First-principles data

[DFT-PBEsol] HfMoGaC in P-3m1: ρ(300 K) = 32.3 μΩ-cm